Calculated properties

| Crystal | Symmetry | Method | Interband contribution to ε_2 at 3 eV | Interband contribution to ε_2 at 5 eV |
|---|---|---|---|---|
| RhPt | C2/m | DFT-r2SCAN | 12 | 4.2 |